ScRhNiIn [F-43m]
functional: DFT-r2SCAN
formation enthalpy: -0.65 eV per atom

ordered BeCd0.5Zn0.5Te2 [I-4]
functional: DFT-PBEsol
formation enthalpy: -0.35 eV per atom

ordered Sn0.1Si0.9 [Imm2]
functional: PET-OMAD-S (machine-learned potential)
formation enthalpy: 0.05 eV per atom

BaRuP [P4/nmm]
functional: DFT-r2SCAN
formation enthalpy: -0.99 eV per atom

AgHg2InSe4 [Cm]
functional: DFT-PBEsol
formation enthalpy: -0.27 eV per atom

Sc6TaSbO2 [Fm-3m]
functional: DFT-HSE06
formation enthalpy: -1.33 eV per atom

Sc2Ni2Si [Immm]
functional: DFT-r2SCAN
formation enthalpy: -0.73 eV per atom

ordered CdGe0.5Si0.5Bi2 [I-4]
functional: DFT-HSE06
formation enthalpy: 0.15 eV per atom

Ru2IrSi3 [P4/mmm]
functional: LAK
remark: doubtful: it includes the strain energy of another functional's geometry
formation enthalpy: -0.45 eV per atom

VRu2Zn [P4/mmm]
functional: vdW-DF-cx
remark: doubtful: it includes the strain energy of another functional's geometry
formation enthalpy: -0.29 eV per atom

Ag3As [Pmmn]
functional: MACE-MPA-0 (machine-learned potential)
formation enthalpy: 0.08 eV per atom

PbZn3S3Te [P3m1]
functional: PET-MAD-S 1.6 (machine-learned potential)
formation enthalpy: -0.69 eV per atom

AsSAt [P2_1/m]
functional: DFT (LDA)
formation enthalpy: -0.29 eV per atom

CsKMgSe2 [I-4m2]
functional: DFT-PBEsol
formation enthalpy: -0.95 eV per atom

ordered Zr0.5Ti0.5Si [Pmc2_1]
functional: SevenNet-l3i5 (machine-learned potential)
formation enthalpy: -0.83 eV per atom

Mg4CuAg3Sb4 [P-43m]
functional: DFT-r2SCAN
formation enthalpy: -0.28 eV per atom

TiSiC2 [Pmn2_1]
functional: r2SCAN+SOC
remark: doubtful: it includes the strain energy of another functional's geometry
formation enthalpy: -0.25 eV per atom

ordered LiAlSe0.5Te1.5 [C2]
functional: PET-MAD-S 1.6 (machine-learned potential)
formation enthalpy: -0.96 eV per atom

KTlS2 [I4/mcm]
functional: DFT-r2SCAN
formation enthalpy: -0.80 eV per atom

SnCdSeTe [Pmn21]
functional: optB86b-vdW
remark: doubtful: it includes the strain energy of another functional's geometry
formation enthalpy: -0.37 eV per atom

ZrAgGa2 [P4/mmm]
functional: DFT-r2SCAN
formation enthalpy: -0.41 eV per atom

CaTiTeO6 [P312]
functional: DFT (LDA)
remark: doubtful: it includes the strain energy of another functional's geometry
formation enthalpy: -2.62 eV per atom

LaPdZnSi2 [I-4m2]
functional: DFT-r2SCAN
formation enthalpy: -0.80 eV per atom

ZrSn2S5Se [P3m1]
functional: PET-OMat-S+D3(BJ) (machine-learned potential)
formation enthalpy: -0.89 eV per atom

Mg3Zn4S7 [R3m]
functional: DFT (LDA)
remark: doubtful: it includes the strain energy of another functional's geometry
formation enthalpy: -1.13 eV per atom

NaCaAs [F-43m]
functional: RPA@r2SCAN
formation enthalpy: -1.00 eV per atom

WPdPt [Cmcm]
functional: DFT-HSE06
formation enthalpy: -0.26 eV per atom

LaTi2Zn [P4/mmm]
functional: MS-PBEl
formation enthalpy: 0.09 eV per atom

ScGe2SbSe5 [P3m1]
functional: DFT-HSE06
remark: doubtful: it includes the strain energy of another functional's geometry
formation enthalpy: -0.63 eV per atom

ordered ZrTa0.5Nb0.5Ge [P-4m2]
functional: optB86b-vdW
formation enthalpy: -0.68 eV per atom

Li2BaSbP [I4mm]
functional: LAK
remark: doubtful: it includes the strain energy of another functional's geometry
formation enthalpy: -0.84 eV per atom

ordered CsNa0.5Li0.5ZnSe2 [C222]
functional: DFT-PBEsol
formation enthalpy: -1.00 eV per atom